First-principles data

crystal & space group & system & theory & remark & result \\
\hline
4H-SiC & P63mc & As on Si's site next to O on C's site, in its lowest form at each charge & DD-r2SCAN & not checked against measurements & minimum principal component of the elastic dipole tensor, charge state +2, Fermi level at the valence band maximum (positive for expansion) -6.4 eV; P_2 (principal elastic dipole components ordered P_1 ≤ P_2 ≤ P_3, positive = expansive), q = +2, E_F = E_VBM 3.0 eV; largest elastic dipole eigenvalue at charge +2, Fermi energy at the valence-band maximum (positive if the lattice expands) 17.3 eV \\
Mo(CH3)(ads) on Mo(110) & - & - & rev-vdW-DF2 & this method missed its lab check & formation energy w.r.t. Mo(s) + CH4(g) + H2(g) 1.36 eV \\
a-InGaZnO4 at a low density of 5.53 g/cm³ & - & O atom (bonded to 1 In, 2 Ga and 1 Zn at 1.85 to 2.28 Å), no defects, quench #3 & LAK on r2SCAN geometries & such values missed their lab check; a learned potential made the glass & electric quadrupole coupling constant C_Q of the O-17 nucleus -2.04 MHz \\
a-Si3N4 slab terminated by NH2 (4.3 nm⁻²) and NH (4.3 nm⁻²) & - & reaction [C5H7O2]* + Ru(tmm)(CO)3 → [C5H7O2]Ru(tmm)(CO)2* + CO (Ru(tmm)(CO)3 = tricarbonyl(trimethylenemethane)ruthenium) at a full inhibitor layer of acetylacetone (enol) (bound by Hacac + NH2* → C5H7O2* + NH3; 3.4 per nm²), A = 1.16 nm², P = 10 Pa & transition-state theory on optB88-vdW//r2SCAN+rVV10 & not checked against measurements; from a constrained structure, not a true saddle; its edge-sharing tetrahedra may be unusually reactive; one patch of a glass that a learned potential made; the slab has a lower form; with estimated vibrations & log10 of the net rate per site in s⁻¹ at 150 °C, ignoring competing reactions -15.4; log10 of the net rate per site in s⁻¹ at 250 °C, ignoring competing reactions -12.5; log10 of the net rate per site in s⁻¹ at 350 °C, ignoring competing reactions -10.5 \\